DFT results

compound	space group	case	functional	remark	result
AlTiNbO6	P4_2nm	+1% uniaxial strain along [110]	DFT-PBEsol	-	computed direct band gap 1.892 eV
AuGaSe2	P3m1	-	SCAN	doubtful: it includes the strain energy of another functional's geometry	enthalpy of formation -0.2 eV per atom
CSi7	Cm	-	DFT-r2SCAN	-	computed electronic band gap 0.0 eV
Al4Te2SeS	P3m1	-3% biaxial strain in the (0001) plane	PBE+D3(BJ)	without LO-TO splitting	highest optical phonon frequency at Γ 465 cm^-1